Relaxed structures from a DFT study of Ru(dmpd)2 adsorbed on Ru(10-15) precovered with 11.8 H per nm²

They can include metastable forms and reference structures, such as a clean host or a free molecule. Learned potentials proposed many of the starting structures, and made any amorphous part.

A slab (C14H42Ru101), relaxed in rev-vdW-DF2 with the first 50 atoms held:
157
Lattice="14.2115 0 0 -6.4626 11.9131 0 0 0 30" pbc="T T F"
Ru 7.378 0.919 6
Ru 6.086 3.301 6
Ru 4.793 5.684 6
Ru 3.501 8.067 6
Ru 2.208 10.449 6
Ru 0.273 0.148 6.134
Ru -1.02 2.53 6.134
Ru -2.312 4.913 6.134
Ru -3.605 7.296 6.134
Ru -4.897 9.678 6.134
Ru 4.793 1.058 6.803
Ru 3.501 3.441 6.803
Ru 2.208 5.824 6.803
Ru 0.916 8.206 6.803
Ru -0.377 10.589 6.803
Ru 11.899 0.287 6.937
Ru 10.607 2.67 6.937
Ru 9.314 5.053 6.937
Ru 8.022 7.435 6.937
Ru 6.729 9.818 6.937
Ru 2.208 1.198 7.607
Ru 0.916 3.581 7.607
Ru -0.377 5.963 7.607
Ru -1.669 8.346 7.607
Ru -2.962 10.729 7.607
Ru 9.314 0.427 7.741
Ru 8.022 2.81 7.741
Ru 6.729 5.192 7.741
Ru 5.437 7.575 7.741
Ru 4.144 9.957 7.741
Ru -0.377 1.338 8.411
Ru -1.669 3.72 8.411
Ru -2.962 6.103 8.411
Ru -4.254 8.485 8.411
Ru -5.547 10.868 8.411
Ru 6.729 0.567 8.544
Ru 5.437 2.949 8.544
Ru 4.144 5.332 8.544
Ru 2.852 7.714 8.544
Ru 1.559 10.097 8.544
Ru 11.25 1.477 9.214
Ru 9.957 3.86 9.214
Ru 8.665 6.242 9.214
Ru 7.372 8.625 9.214
Ru 6.08 11.008 9.214
Ru 4.144 0.706 9.348
Ru 2.852 3.089 9.348
Ru 1.559 5.471 9.348
Ru 0.267 7.854 9.348
Ru -1.026 10.237 9.348
Ru 8.663 1.614 10.012
Ru 7.365 3.999 10.017
Ru 6.074 6.383 10.008
Ru 4.788 8.767 10.028
Ru 3.484 11.147 10.024
Ru 1.558 0.847 10.123
Ru 0.265 3.235 10.124
Ru -1.027 5.617 10.12
Ru -2.317 7.985 10.141
Ru -3.597 10.372 10.132
Ru 6.077 1.755 10.776
Ru 4.778 4.133 10.76
Ru 3.482 6.512 10.774
Ru 2.182 8.91 10.788
Ru 0.886 11.275 10.783
Ru 13.16 0.975 10.935
Ru 10.591 5.731 10.926
Ru 9.302 8.115 10.93
Ru 11.877 3.36 10.963
Ru 7.999 10.509 10.953
Ru 3.472 1.893 11.585
Ru 2.176 4.29 11.613
Ru 0.896 6.629 11.589
Ru -1.675 11.419 11.595
Ru 10.544 1.102 11.721
Ru 9.29 3.471 11.734
Ru 7.983 5.906 11.736
Ru 6.696 8.242 11.747
Ru -0.397 9.034 11.674
Ru 5.388 10.65 11.738
Ru -0.433 4.432 12.342
Ru -4.288 11.576 12.33
Ru 0.891 2.047 12.378
Ru -1.685 6.765 12.366
Ru -2.96 9.167 12.44
Ru 7.979 1.221 12.483
Ru 6.643 3.618 12.543
Ru 5.363 6.009 12.491
Ru 4.095 8.359 12.482
Ru 2.73 10.785 12.491
H 8.214 4.471 12.872
H 3.87 0.527 13.008
H 2.498 2.965 13.064
Ru 8.705 9.38 13.12
Ru 12.589 2.22 13.194
Ru 11.32 4.597 13.157
Ru 10.005 6.989 13.169
H 4.355 10.097 13.17
Ru 7.458 11.768 13.191
Ru 5.463 1.419 13.332
Ru 4.137 3.794 13.328
Ru 2.827 6.187 13.27
H 5.642 7.655 13.273
Ru 1.582 8.598 13.312
Ru 0.267 10.892 13.295
H 11.042 1.369 13.425
H 9.856 3.558 13.398
H 8.317 6.427 13.389
H 5.958 10.95 13.427
H 7.245 8.549 13.478
H 1.23 0.677 13.701
H -0.102 3.062 13.679
H 7.017 2.259 13.831
H 5.682 4.656 13.845
H -3.731 9.861 14.068
H 12.973 0.864 14.338
H 11.767 3.257 14.349
H 0.84 6.371 14.331
H 7.818 10.439 14.316
H 3.253 4.836 14.441
H 5.996 0.165 14.471
H 4.551 2.463 14.485
Ru -1.006 8.444 14.473
C -2.617 10.003 14.525
H -2.422 11.075 14.552
C 10.318 5.814 14.993
C 0.01 6.536 15.038
C 2.897 7.992 15.021
H 3.954 8.287 15.044
H -2.901 5.346 15.207
H -0.57 5.62 15.197
H 3.439 10.662 15.223
H 9.467 5.197 15.295
C 10.252 7.237 15.273
C 1.978 9.05 15.399
H 2.734 6.993 15.473
H 8.113 7.169 15.704
H 1.819 11.195 15.735
C -2.721 7.912 15.771
H 8.826 8.802 15.825
C -2.475 9.325 15.774
C 2.559 10.383 15.822
C 9.01 7.729 16.006
C 0.673 8.74 15.98
C 0.087 7.441 16.132
H -2.422 7.432 16.708
H 0.368 9.465 16.746
H -1.536 10.994 16.783
H 2.876 10.323 16.88
C -2.19 10.138 17.007
H 9.147 7.604 17.098
H -3.145 10.543 17.386
H -1.075 6.158 17.462
C -0.362 6.994 17.5
H -1.749 9.543 17.817
H 0.541 6.619 18.012
H -0.77 7.8 18.123

A slab (C14H42Ru101), relaxed in rev-vdW-DF2 with the first 50 atoms held:
157
Lattice="14.2115 0 0 -6.4626 11.9131 0 0 0 30" pbc="T T F"
Ru 7.378 0.919 6
Ru 6.086 3.301 6
Ru 4.793 5.684 6
Ru 3.501 8.067 6
Ru 2.208 10.449 6
Ru 0.273 0.148 6.134
Ru -1.02 2.53 6.134
Ru -2.312 4.913 6.134
Ru -3.605 7.296 6.134
Ru -4.897 9.678 6.134
Ru 4.793 1.058 6.803
Ru 3.501 3.441 6.803
Ru 2.208 5.824 6.803
Ru 0.916 8.206 6.803
Ru -0.377 10.589 6.803
Ru 11.899 0.287 6.937
Ru 10.607 2.67 6.937
Ru 9.314 5.053 6.937
Ru 8.022 7.435 6.937
Ru 6.729 9.818 6.937
Ru 2.208 1.198 7.607
Ru 0.916 3.581 7.607
Ru -0.377 5.963 7.607
Ru -1.669 8.346 7.607
Ru -2.962 10.729 7.607
Ru 9.314 0.427 7.741
Ru 8.022 2.81 7.741
Ru 6.729 5.192 7.741
Ru 5.437 7.575 7.741
Ru 4.144 9.957 7.741
Ru -0.377 1.338 8.411
Ru -1.669 3.72 8.411
Ru -2.962 6.103 8.411
Ru -4.254 8.485 8.411
Ru -5.547 10.868 8.411
Ru 6.729 0.567 8.544
Ru 5.437 2.949 8.544
Ru 4.144 5.332 8.544
Ru 2.852 7.714 8.544
Ru 1.559 10.097 8.544
Ru 11.25 1.477 9.214
Ru 9.957 3.86 9.214
Ru 8.665 6.242 9.214
Ru 7.372 8.625 9.214
Ru 6.08 11.008 9.214
Ru 4.144 0.706 9.348
Ru 2.852 3.089 9.348
Ru 1.559 5.471 9.348
Ru 0.267 7.854 9.348
Ru -1.026 10.237 9.348
Ru 8.662 1.609 10.014
Ru 7.365 4.006 10.014
Ru 6.078 6.383 10.015
Ru 4.786 8.764 10.027
Ru 3.484 11.144 10.027
Ru 1.559 0.851 10.123
Ru 0.26 3.238 10.128
Ru -1.028 5.624 10.121
Ru -2.318 7.985 10.138
Ru -3.599 10.373 10.129
Ru 6.066 1.759 10.767
Ru 4.782 4.138 10.775
Ru 3.491 6.517 10.773
Ru 2.18 8.9 10.783
Ru 0.885 11.276 10.787
Ru 13.158 0.975 10.941
Ru 10.587 5.727 10.908
Ru 9.297 8.12 10.925
Ru 11.879 3.358 10.965
Ru 7.999 10.509 10.956
Ru 3.475 1.892 11.593
Ru 2.173 4.291 11.602
Ru 0.894 6.633 11.597
Ru -1.674 11.418 11.593
Ru 10.558 1.107 11.739
Ru 9.263 3.495 11.708
Ru 8.025 5.873 11.716
Ru -0.404 9.032 11.674
Ru 5.399 10.642 11.735
Ru 6.708 8.245 11.752
Ru -0.435 4.449 12.342
Ru -4.285 11.581 12.328
Ru 0.906 2.05 12.375
Ru -1.721 6.759 12.361
Ru -2.972 9.161 12.426
Ru 7.964 1.238 12.496
Ru 6.702 3.633 12.497
Ru 5.391 6.003 12.55
Ru 4.097 8.372 12.481
Ru 2.721 10.762 12.514
H 3.891 0.536 12.999
H 2.558 2.849 13.054
Ru 11.259 4.585 13.146
Ru 8.703 9.37 13.119
H 9.511 0.55 13.248
Ru 12.631 2.248 13.198
H 7.08 5.415 13.215
Ru 9.981 6.964 13.161
H 4.355 10.096 13.179
Ru 7.462 11.773 13.194
Ru 5.477 1.454 13.333
Ru 4.123 3.809 13.335
Ru 2.815 6.189 13.258
H 5.627 7.668 13.282
Ru 1.566 8.59 13.316
Ru 0.251 10.891 13.303
H 11.135 1.425 13.428
H 9.704 3.682 13.406
H 5.956 10.962 13.424
H 7.329 8.399 13.48
H 1.23 0.67 13.709
H -0.067 3.096 13.69
H 7.025 2.281 13.849
H 5.15 4.994 14.103
H -3.729 9.886 14.052
H 12.985 0.884 14.34
H 11.731 3.247 14.329
H 0.799 6.34 14.333
H 7.786 10.418 14.299
H 3.049 4.724 14.371
H 5.992 0.185 14.467
H 4.635 2.548 14.509
Ru -1.03 8.428 14.469
C -2.62 10.002 14.519
H -2.406 11.07 14.553
C 10.221 5.821 14.994
C -0.035 6.501 15.033
C 2.864 7.951 15.028
H 3.921 8.243 15.063
H 11.185 5.312 15.232
H -0.624 5.589 15.182
H 9.337 5.232 15.258
C 10.183 7.248 15.258
H 3.426 10.599 15.291
C 1.945 9.003 15.421
H 2.693 6.942 15.458
H 8.036 7.241 15.653
C -2.773 7.903 15.748
H 8.797 8.85 15.813
C -2.502 9.311 15.764
H 1.801 11.148 15.772
C 2.53 10.326 15.868
C 8.945 7.769 15.977
C 0.637 8.694 15.992
C 0.037 7.4 16.131
H -2.476 7.407 16.678
H 0.332 9.415 16.762
H -1.54 10.952 16.8
H 2.821 10.252 16.933
C -2.22 10.111 17.007
H 9.06 7.62 17.069
H -1.148 6.12 17.442
H -3.172 10.539 17.368
C -0.43 6.951 17.491
H -1.811 9.503 17.823
H 0.465 6.57 18.013
H -0.84 7.757 18.113

A slab (C14H42Ru101), relaxed in rev-vdW-DF2 with the first 50 atoms held:
157
Lattice="14.2115 0 0 -6.4626 11.9131 0 0 0 30" pbc="T T F"
Ru 7.378 0.919 6
Ru 6.086 3.301 6
Ru 4.793 5.684 6
Ru 3.501 8.067 6
Ru 2.208 10.449 6
Ru 0.273 0.148 6.134
Ru -1.02 2.53 6.134
Ru -2.312 4.913 6.134
Ru -3.605 7.296 6.134
Ru -4.897 9.678 6.134
Ru 4.793 1.058 6.803
Ru 3.501 3.441 6.803
Ru 2.208 5.824 6.803
Ru 0.916 8.206 6.803
Ru -0.377 10.589 6.803
Ru 11.899 0.287 6.937
Ru 10.607 2.67 6.937
Ru 9.314 5.053 6.937
Ru 8.022 7.435 6.937
Ru 6.729 9.818 6.937
Ru 2.208 1.198 7.607
Ru 0.916 3.581 7.607
Ru -0.377 5.963 7.607
Ru -1.669 8.346 7.607
Ru -2.962 10.729 7.607
Ru 9.314 0.427 7.741
Ru 8.022 2.81 7.741
Ru 6.729 5.192 7.741
Ru 5.437 7.575 7.741
Ru 4.144 9.957 7.741
Ru -0.377 1.338 8.411
Ru -1.669 3.72 8.411
Ru -2.962 6.103 8.411
Ru -4.254 8.485 8.411
Ru -5.547 10.868 8.411
Ru 6.729 0.567 8.544
Ru 5.437 2.949 8.544
Ru 4.144 5.332 8.544
Ru 2.852 7.714 8.544
Ru 1.559 10.097 8.544
Ru 11.25 1.477 9.214
Ru 9.957 3.86 9.214
Ru 8.665 6.242 9.214
Ru 7.372 8.625 9.214
Ru 6.08 11.008 9.214
Ru 4.144 0.706 9.348
Ru 2.852 3.089 9.348
Ru 1.559 5.471 9.348
Ru 0.267 7.854 9.348
Ru -1.026 10.237 9.348
Ru 8.663 1.618 10.025
Ru 7.376 3.996 10.021
Ru 6.073 6.391 10.031
Ru 4.778 8.773 9.994
Ru 3.516 11.139 10.027
Ru 1.555 0.838 10.108
Ru 0.265 3.229 10.104
Ru -1.026 5.609 10.113
Ru -2.317 7.992 10.12
Ru -3.619 10.366 10.113
Ru 6.065 1.743 10.753
Ru 4.778 4.142 10.758
Ru 3.491 6.526 10.775
Ru 2.215 8.876 10.8
Ru 0.9 11.278 10.768
Ru 7.981 10.516 10.908
Ru 13.161 0.97 10.955
Ru 11.886 3.35 10.975
Ru 10.583 5.748 10.987
Ru 9.284 8.132 10.957
Ru 3.467 1.895 11.603
Ru 2.2 4.231 11.588
Ru 0.87 6.675 11.588
Ru -0.373 9.021 11.621
Ru -1.705 11.41 11.593
Ru 10.586 1.099 11.737
Ru 9.281 3.488 11.743
Ru 7.974 5.87 11.745
Ru 6.664 8.251 11.742
Ru 5.417 10.643 11.763
Ru 0.926 2.039 12.33
Ru -0.361 4.426 12.358
Ru -1.669 6.792 12.358
Ru -2.944 9.166 12.367
Ru -4.309 11.552 12.364
Ru 7.922 1.222 12.508
Ru 6.643 3.599 12.506
Ru 5.365 5.941 12.486
Ru 2.75 10.762 12.477
Ru 4.105 8.397 12.619
H 3.729 0.532 12.995
H 1.148 5.419 13.055
H -1.385 9.979 13.055
H 9.501 0.618 13.177
Ru 12.643 2.222 13.197
H 8.207 2.912 13.243
Ru 11.36 4.594 13.205
Ru 10.035 6.968 13.192
Ru 8.642 9.28 13.168
Ru 5.442 1.41 13.305
Ru 4.154 3.716 13.261
H 6.912 5.254 13.276
Ru 2.833 6.139 13.344
Ru 1.565 8.543 13.297
Ru 0.262 10.957 13.298
Ru 7.381 11.7 13.305
H 11.159 1.373 13.426
H 9.861 3.784 13.441
H 1.25 0.699 13.544
H 8.521 6.186 13.451
H 7.133 8.155 13.503
H -4 10.172 13.545
H 0.019 3.091 13.614
H -1.32 5.433 13.691
H -2.623 7.825 13.661
Ru 6.052 9.509 14.191
H 3.803 11.063 14.188
H 11.684 3.267 14.348
H 3.028 4.641 14.269
H 10.396 5.602 14.328
H 6.082 0.22 14.503
H 4.737 2.547 14.511
H 0.92 9.791 14.458
C 4.087 8.31 14.678
C 4.445 10.694 15.009
C 13.381 0.862 15.224
C 3.646 6.975 15.169
C 9.036 8.811 15.198
C 2.213 6.879 15.282
H 9.318 7.737 15.323
H -0.383 1.841 15.429
H 5.508 5.891 15.429
H 1.621 7.819 15.381
H 12.338 0.784 15.523
C 7.795 11.648 15.455
H -4.343 9.42 15.563
C 4.187 9.406 15.561
H -4.235 11.316 15.596
H 1.722 1.091 15.693
H 4.603 11.5 15.73
H 1.749 6.058 15.84
C 7.731 9.087 15.835
C 7.16 10.384 15.915
C 1.438 0.065 15.971
C 4.56 6.069 15.96
H 4.087 5.092 16.131
H 7.28 7.02 16.282
H 6.414 10.514 16.709
C 7.261 8.004 16.772
H 4.804 6.503 16.943
C 3.958 9.289 17.048
H -5.029 11.912 17.075
H 6.259 8.187 17.173
H 2.943 9.672 17.251
H 4.008 8.265 17.431
H 7.968 7.952 17.621
H 4.648 9.924 17.623

A slab (C14H42Ru101), relaxed in rev-vdW-DF2 with the first 50 atoms held:
157
Lattice="14.2115 0 0 -6.4626 11.9131 0 0 0 30" pbc="T T F"
Ru 7.378 0.919 6
Ru 6.086 3.301 6
Ru 4.793 5.684 6
Ru 3.501 8.067 6
Ru 2.208 10.449 6
Ru 0.273 0.148 6.134
Ru -1.02 2.53 6.134
Ru -2.312 4.913 6.134
Ru -3.605 7.296 6.134
Ru -4.897 9.678 6.134
Ru 4.793 1.058 6.803
Ru 3.501 3.441 6.803
Ru 2.208 5.824 6.803
Ru 0.916 8.206 6.803
Ru -0.377 10.589 6.803
Ru 11.899 0.287 6.937
Ru 10.607 2.67 6.937
Ru 9.314 5.053 6.937
Ru 8.022 7.435 6.937
Ru 6.729 9.818 6.937
Ru 2.208 1.198 7.607
Ru 0.916 3.581 7.607
Ru -0.377 5.963 7.607
Ru -1.669 8.346 7.607
Ru -2.962 10.729 7.607
Ru 9.314 0.427 7.741
Ru 8.022 2.81 7.741
Ru 6.729 5.192 7.741
Ru 5.437 7.575 7.741
Ru 4.144 9.957 7.741
Ru -0.377 1.338 8.411
Ru -1.669 3.72 8.411
Ru -2.962 6.103 8.411
Ru -4.254 8.485 8.411
Ru -5.547 10.868 8.411
Ru 6.729 0.567 8.544
Ru 5.437 2.949 8.544
Ru 4.144 5.332 8.544
Ru 2.852 7.714 8.544
Ru 1.559 10.097 8.544
Ru 11.25 1.477 9.214
Ru 9.957 3.86 9.214
Ru 8.665 6.242 9.214
Ru 7.372 8.625 9.214
Ru 6.08 11.008 9.214
Ru 4.144 0.706 9.348
Ru 2.852 3.089 9.348
Ru 1.559 5.471 9.348
Ru 0.267 7.854 9.348
Ru -1.026 10.237 9.348
Ru 8.666 1.612 10.012
Ru 7.364 3.999 10.015
Ru 6.074 6.382 10.007
Ru 4.787 8.764 10.024
Ru 3.487 11.151 10.026
Ru 1.559 0.844 10.12
Ru 0.267 3.237 10.122
Ru -1.026 5.621 10.116
Ru -2.317 7.984 10.142
Ru -3.599 10.374 10.133
Ru 6.068 1.758 10.769
Ru 4.778 4.133 10.759
Ru 3.482 6.512 10.774
Ru 2.183 8.903 10.785
Ru 0.887 11.275 10.788
Ru 13.163 0.972 10.935
Ru 10.592 5.729 10.927
Ru 9.302 8.116 10.93
Ru 11.876 3.365 10.959
Ru 7.998 10.512 10.956
Ru 3.475 1.891 11.586
Ru 2.176 4.291 11.612
Ru 0.899 6.631 11.59
Ru -1.675 11.418 11.594
Ru 10.573 1.12 11.735
Ru 9.292 3.476 11.729
Ru 7.984 5.905 11.735
Ru 6.697 8.242 11.745
Ru -0.397 9.033 11.675
Ru 5.395 10.644 11.734
Ru -0.435 4.421 12.338
Ru -4.293 11.579 12.335
Ru 0.884 2.055 12.382
Ru -1.685 6.763 12.366
Ru -2.961 9.166 12.439
Ru 7.98 1.226 12.494
Ru 6.648 3.614 12.541
Ru 5.362 6.009 12.492
Ru 4.101 8.359 12.478
Ru 2.738 10.781 12.51
H 8.215 4.474 12.873
H 3.863 0.529 13.009
Ru 12.6 2.226 13.15
H 2.506 2.957 13.057
Ru 8.705 9.381 13.123
Ru 11.311 4.576 13.163
Ru 10.005 6.987 13.167
H 4.354 10.087 13.174
Ru 7.432 11.772 13.194
H 9.593 0.604 13.266
Ru 5.462 1.417 13.332
Ru 4.141 3.793 13.326
Ru 2.829 6.19 13.271
H 5.642 7.655 13.274
Ru 1.578 8.597 13.313
Ru 0.258 10.887 13.301
H 9.851 3.53 13.393
H 8.316 6.426 13.387
H 5.961 10.905 13.428
H 7.246 8.549 13.476
H 1.211 0.684 13.7
H -0.041 3.099 13.66
H 7.016 2.257 13.837
H 5.685 4.654 13.843
H -3.733 9.861 14.067
H 12.848 0.823 14.29
H 11.668 3.193 14.311
H 0.833 6.358 14.328
H 7.812 10.438 14.311
H 3.256 4.835 14.436
H 5.983 0.163 14.476
H 4.553 2.465 14.486
Ru -1.01 8.44 14.475
C -2.618 9.999 14.526
H -2.422 11.071 14.555
C 10.313 5.807 14.99
C -0.001 6.523 15.031
C 2.882 7.968 15.027
H 3.94 8.257 15.056
H 11.305 5.337 15.206
H -0.583 5.608 15.183
H 9.461 5.191 15.292
C 10.247 7.231 15.27
H 3.452 10.622 15.271
C 1.967 9.03 15.407
H 2.709 6.97 15.477
H 8.108 7.164 15.697
C -2.727 7.906 15.77
H 8.822 8.797 15.821
C -2.48 9.319 15.775
C 2.556 10.353 15.849
H 1.83 11.176 15.753
C 9.004 7.723 16.002
C 0.662 8.721 15.986
C 0.074 7.422 16.13
H -2.429 7.426 16.707
H 0.359 9.442 16.757
H -1.536 10.982 16.791
H 2.849 10.28 16.914
C -2.197 10.129 17.01
H 9.139 7.598 17.094
H -3.151 10.54 17.384
H -1.092 6.133 17.45
C -0.379 6.967 17.494
H -1.764 9.532 17.821
H 0.524 6.59 18.006
H -0.787 7.77 18.121

A slab (C14H42Ru101, net moment 0.5 μB), relaxed in rev-vdW-DF2 with the first 50 atoms held:
157
Lattice="14.2115 0 0 -6.4626 11.9131 0 0 0 30" pbc="T T F"
Ru 7.378 0.919 6
Ru 6.086 3.301 6
Ru 4.793 5.684 6
Ru 3.501 8.067 6
Ru 2.208 10.449 6
Ru 0.273 0.148 6.134
Ru -1.02 2.53 6.134
Ru -2.312 4.913 6.134
Ru -3.605 7.296 6.134
Ru -4.897 9.678 6.134
Ru 4.793 1.058 6.803
Ru 3.501 3.441 6.803
Ru 2.208 5.824 6.803
Ru 0.916 8.206 6.803
Ru -0.377 10.589 6.803
Ru 11.899 0.287 6.937
Ru 10.607 2.67 6.937
Ru 9.314 5.053 6.937
Ru 8.022 7.435 6.937
Ru 6.729 9.818 6.937
Ru 2.208 1.198 7.607
Ru 0.916 3.581 7.607
Ru -0.377 5.963 7.607
Ru -1.669 8.346 7.607
Ru -2.962 10.729 7.607
Ru 9.314 0.427 7.741
Ru 8.022 2.81 7.741
Ru 6.729 5.192 7.741
Ru 5.437 7.575 7.741
Ru 4.144 9.957 7.741
Ru -0.377 1.338 8.411
Ru -1.669 3.72 8.411
Ru -2.962 6.103 8.411
Ru -4.254 8.485 8.411
Ru -5.547 10.868 8.411
Ru 6.729 0.567 8.544
Ru 5.437 2.949 8.544
Ru 4.144 5.332 8.544
Ru 2.852 7.714 8.544
Ru 1.559 10.097 8.544
Ru 11.25 1.477 9.214
Ru 9.957 3.86 9.214
Ru 8.665 6.242 9.214
Ru 7.372 8.625 9.214
Ru 6.08 11.008 9.214
Ru 4.144 0.706 9.348
Ru 2.852 3.089 9.348
Ru 1.559 5.471 9.348
Ru 0.267 7.854 9.348
Ru -1.026 10.237 9.348
Ru 8.667 1.618 10.019
Ru 7.371 4.002 10.021
Ru 6.08 6.38 10.02
Ru 4.788 8.766 10.017
Ru 3.495 11.149 10.019
Ru 1.564 0.846 10.12
Ru 0.271 3.23 10.12
Ru -1.023 5.616 10.117
Ru -2.319 7.992 10.111
Ru -3.603 10.374 10.117
Ru 6.067 1.751 10.767
Ru 4.773 4.132 10.767
Ru 3.481 6.516 10.766
Ru 2.187 8.898 10.767
Ru 0.895 11.28 10.766
Ru 13.172 0.979 10.948
Ru 11.879 3.36 10.948
Ru 10.58 5.738 10.939
Ru 9.286 8.125 10.938
Ru 8 10.511 10.946
Ru 3.486 1.895 11.621
Ru 2.195 4.274 11.62
Ru 0.907 6.655 11.622
Ru -0.38 9.047 11.635
Ru -1.683 11.43 11.621
Ru 10.582 1.118 11.733
Ru 9.284 3.498 11.732
Ru 8.001 5.882 11.725
Ru 6.703 8.258 11.729
Ru 5.416 10.646 11.727
Ru 0.889 2.027 12.377
Ru -0.396 4.413 12.376
Ru -1.727 6.77 12.376
Ru -3.019 9.158 12.375
Ru -4.271 11.56 12.376
Ru 7.962 1.235 12.51
Ru 6.664 3.619 12.512
Ru 5.375 5.996 12.51
Ru 4.083 8.384 12.508
Ru 2.791 10.771 12.51
Ru 12.567 2.198 13.148
Ru 11.271 4.589 13.146
Ru 9.987 6.957 13.146
H -1.377 8.5 13.096
Ru 8.702 9.328 13.141
Ru 7.401 11.724 13.145
H 9.591 0.575 13.25
H 8.291 2.959 13.246
H 6.997 5.342 13.244
H 5.707 7.726 13.235
H 4.412 10.12 13.221
Ru 5.441 1.409 13.287
Ru 4.147 3.792 13.286
Ru 2.856 6.176 13.288
Ru 1.59 8.55 13.291
Ru 0.28 10.964 13.292
H 1.275 0.68 13.646
H -0.023 3.08 13.645
H -1.345 5.462 13.67
H -3.912 10.185 13.672
H 12.64 0.685 14.146
H 7.482 10.218 14.149
H 11.371 3.084 14.173
H 10.109 5.485 14.203
H 8.817 7.865 14.195
H 6.041 0.206 14.49
H 4.727 2.563 14.472
H 3.441 4.954 14.475
H 2.195 7.342 14.494
H 0.883 9.729 14.456
H 5.423 9.859 15.155
H 6.848 7.894 15.568
H 5.582 6.685 15.848
H 11.693 0.397 16.036
C 4.899 9.668 16.097
H 8.702 9.367 16.249
H 7.792 11.545 16.206
C 6.168 7.487 16.33
H 1.885 10.748 16.268
C 3.965 10.649 16.675
C 10.978 0.031 16.777
C 5.216 8.516 16.86
H 6.756 7.024 17.135
H 2.33 9.28 17.139
C 2.543 10.354 17.062
H 10.409 0.803 17.302
C 8.861 9.388 17.337
C 7.529 11.531 17.269
H -4.304 9.695 17.499
H -0.301 0.606 17.714
H 8.74 8.371 17.733
C 7.95 10.388 18
Ru 5.684 10.469 17.959
H 2.265 10.855 18.002
C 4.734 8.47 18.207
H 3.705 8.714 18.466
H 5.196 7.724 18.861
H 12.924 0.851 19.238
C 7.424 10.056 19.288
C 12.293 0.029 19.572
H 7.716 9.072 19.669
C 6.381 10.714 20.025
H 11.369 0.354 20.06
H 5.917 8.909 21.154
C 5.793 9.998 21.215
H 4.721 10.224 21.311
H 6.286 10.348 22.137
